orthorhombic CoNbTe2 (space group #64) by DFT (r2SCAN) => minimum spin-wave velocity 9.9 km s⁻¹
tetragonal ZrFe2Si2 (space group #139) by r2SCAN with spin–orbit coupling => μ_orb of Fe (spins ∥ c) 0.057 μ_B, m_orb(Fe) for M ∥ a 0.061 μ_B